DFT results

Formula  System  Theory  Result
first transition state (TS1) along the pathway by which HF breaks the Sn–O bond of Sn(OH)₃-OSn(OH)₃ (a cluster representing SnO₂) in water  6 further explicit waters, etchant at 1 mol/L, a path on which the metal first binds the new group; at this point: Sn-F forms and 2 H transfers  ωB97M-V/SMD//B3LYP-D4  Sn-O Wiberg bond order (bond to the leaving group) 0.42; intrinsic atomic orbital charge on the central Sn 1.97 e; intrinsic atomic orbital charge on the leaving O -0.86 e; Sn-F Wiberg bond order (forming bond) 0.04
first transition state in the aqueous cleavage of the Sn-O bond of Sn(CH3)2(OH)-OSn(OH)2CH3 (a cluster model of a tin-oxo resist) by H3PO4  3 further explicit waters, etchant at 1 mol/L, a path on which the metal first binds the new group; at this point: Sn-O forms and Sn-O breaks  ωB97M-V/SMD//B3LYP-D4  Sn-O Wiberg bond order (bond to the leaving group) 0.40; intrinsic atomic orbital charge on the central Sn 1.72 e; intrinsic atomic orbital charge on the leaving O -0.84 e; Sn-O Wiberg bond order (forming bond) 0.14
second transition state in the aqueous cleavage of the Sn-O bond of Sn(OH)3-OGa(OH)2(H2O) (a cluster model of an oxide of In, Ga, Zn or Sn, such as IGZO or ITO) by oxalic acid  3 further explicit waters, etchant at 1 mol/L, a path on which the metal first binds the new group; at this point: Sn-O forms  ωB97M-V/SMD//B3LYP-D4  Sn-O Wiberg bond order (forming bond) 0.10